Within r²SCAN, Zn2La3As6 (C2/m) is found to have a mean Bader basin volume (La) of 21.6 Å³, a mean Bader basin volume (Zn) of 15.0 Å³ and a mean Bader basin volume (As) of 27.0 Å³.
Within r²SCAN, Sc5MgZr2 (P-1) is found to have a mean Bader basin volume (Sc) of 17.7 Å³, a mean Bader basin volume (Mg) of 17.9 Å³ and a mean Bader basin volume (Zr) of 43.2 Å³.
Within r2SCAN+U, V3Si2O8 (Pc) is found to have a mean Bader basin volume (V) of 8.3 Å³, a mean Bader basin volume (Si) of 2.9 Å³ and a mean Bader basin volume (O) of 12.6 Å³.
Within r2SCAN+U, CrTa2O5N (Cm) is found to have a mean Bader basin volume (Cr) of 7.9 Å³, a mean Bader basin volume (Ta) of 9.2 Å³, a mean Bader basin volume (O) of 12.3 Å³ and a mean Bader basin volume (N) of 13.2 Å³.
ThInNaBr6 (P-31c) was studied in r2SCAN+rVV10, where its mean Bader basin volume (Na) equals 9.5 Å³, its mean Bader basin volume (In) equals 31.4 Å³, its mean Bader basin volume (Th) equals 21.4 Å³ and its mean Bader basin volume (Br) equals 42.8 Å³.
PdLa2Si3 (Imm2) was studied in r²SCAN, where its mean Bader basin volume (La) equals 22.0 Å³, its mean Bader basin volume (Pd) equals 23.2 Å³ and its mean Bader basin volume (Si) equals 21.4 Å³.
Sn3Pd4MgLa2 (P-4m2) was studied in r²SCAN, where its mean Bader basin volume (La) equals 23.8 Å³, its mean Bader basin volume (Mg) equals 7.1 Å³, its mean Bader basin volume (Pd) equals 25.0 Å³ and its mean Bader basin volume (Sn) equals 23.4 Å³.
Within r²SCAN, AuRhBa3 (P2_1/m) is found to have a mean Bader basin volume (Ba) of 35.0 Å³, a mean Bader basin volume (Rh) of 31.4 Å³ and a mean Bader basin volume (Au) of 47.3 Å³.
GaZnBaF7 (P2_1/c) was studied in r²SCAN, where its mean Bader basin volume (Ba) equals 23.2 Å³, its mean Bader basin volume (Zn) equals 8.6 Å³, its mean Bader basin volume (Ga) equals 6.5 Å³ and its mean Bader basin volume (F) equals 13.2 Å³.
Within r2SCAN+rVV10, ZrNpLiSe4 (Imma) is found to have a mean Bader basin volume (Li) of 4.2 Å³, a mean Bader basin volume (Np) of 21.5 Å³, a mean Bader basin volume (Zr) of 13.7 Å³ and a mean Bader basin volume (Se) of 37.0 Å³.
C9H7IN2O (P-1) was studied in r2SCAN+rVV10, where its mean Bader basin volume (C) equals 9.5 Å³, its mean Bader basin volume (H) equals 5.7 Å³, its mean Bader basin volume (O) equals 16.9 Å³, its mean Bader basin volume (N) equals 17.1 Å³ and its mean Bader basin volume (I) equals 47.9 Å³.
Within r²SCAN, SnZn2Ag9 (P4/mmm) is found to have a mean Bader basin volume (Ag) of 17.7 Å³, a mean Bader basin volume (Zn) of 13.9 Å³ and a mean Bader basin volume (Sn) of 20.3 Å³.